Ir(CH2CHCH2)(CO)3* dissociation to Ir(CO)3* + CH2CHCH2* on CH2CHCH2-precovered Ir(111) (3.1 CH2CHCH2 nm⁻²), cell cross-section 1.61 nm^2 / rev-vdW-DF2 (remark: the barrier may be far too high, as the path may not begin at the reactant's lowest pose) / d_TS(Ir-C), breaking bond 3.08 Å / magnitude of the imaginary frequency at the transition state in the rigid-slab approximation 41 cm^-1 / net Bader charge of the adsorbate at the transition state -0.56 e / zero-point energy correction to the forward activation energy -0.04 eV